According to r2SCAN meta-GGA, a Mg2Pd4InSn(11-20) slab (R-3m, rhombohedral) has an E_vac − EF of 4.3 eV.
At the r2SCAN meta-GGA level, a Sr2LaAl2O7(0 0 1) slab (I4/mmm, tetragonal) shows an E_vac − EF of 4.1 eV.
At the r2SCAN meta-GGA level, the (001) surface of ThRu2Si2 (I4/mmm) shows an E_vac − EF of 2.4 eV.
At the r2SCAN meta-GGA level, a Ti2Fe4SnSi(1 1 2) slab (P4/mmm, tetragonal) shows an E_vac − EF of 4.6 eV.
According to r2SCAN meta-GGA, a Ca5In2Pb13(1 3 1) slab (P4/m, tetragonal) has an E_vac − EF of 3.6 eV.
According to r2SCAN meta-GGA, a Mn2C(1 1 1) slab (Pbcn, orthorhombic) has an E_vac − EF of 3.8 eV.
At the r2SCAN meta-GGA level, a L12 PtAu3(1 1 0) slab shows an E_vac − EF of 5.2 eV.
At the r2SCAN+rVV10 level, the (01-12) surface of CsSc2S3 (P-3m1) shows an E_vac − EF of 2.4 eV.
According to r2SCAN meta-GGA, an YHgHf2N2(10-10) slab (P6_3/mmc, hexagonal) has an E_vac − EF of 3.5 eV.
At the r2SCAN meta-GGA level, the (100) surface of Ti2CoAl2Si (Cmcm) shows an E_vac − EF of 4.0 eV.
According to r2SCAN meta-GGA, a Pd5Au4In(1 0 0) slab (Cmmm, orthorhombic) has an E_vac − EF of 5.0 eV.
According to r2SCAN meta-GGA, a Fe5CoGe6(1 0 1) slab (P2/m, monoclinic) has an E_vac − EF of 4.5 eV.
At the r2SCAN meta-GGA level, a Na2Pd9Hg(1 1 0) slab (P4/mmm, tetragonal) shows an E_vac − EF of 4.1 eV.
According to r2SCAN meta-GGA, a NiPd3Si4(0 1 1) slab (P2_1/m, monoclinic) (treated as non-magnetic) has an E_vac − EF of 4.7 eV.
According to r2SCAN+rVV10, the (105) surface of Ac3P2S (Immm) has an E_vac − EF of 2.4 eV.
At the r2SCAN meta-GGA level, the (211) surface of ScHfRu2 (Fm-3m) shows an E_vac − EF of 3.6 eV.
According to r2SCAN meta-GGA, a Mg8Rh5(1 1 0) slab (Fd-3m, cubic) has an E_vac − EF of 3.5 eV.
At the r2SCAN meta-GGA level, the (10-10) surface of InHf4N3 (P63/mmc) shows an E_vac − EF of 3.3 eV.
According to DFT (PBEsol), the (213) surface of TiTaAl2 (I4/mmm) has an E_vac − EF of 4.1 eV.
According to r2SCAN meta-GGA, a Mn2GaB2(0 6 1) slab (Cmmm, orthorhombic) has an E_vac − EF of 4.5 eV.
At the r2SCAN meta-GGA level, a Hf4AsN4Te(1 0 0) slab (Pmma, orthorhombic) shows an E_vac − EF of 4.6 eV.
According to r2SCAN meta-GGA, the (211) surface of MnSn (Pnma) has an E_vac − EF of 4.2 eV.
According to r2SCAN meta-GGA, a CaY4GaS4(3 1 0) slab (I4/m, tetragonal) has an E_vac − EF of 3.0 eV.
At the r2SCAN meta-GGA level, the (111) surface of LaRh2P2 (P4/nmm) shows an E_vac − EF of 3.9 eV.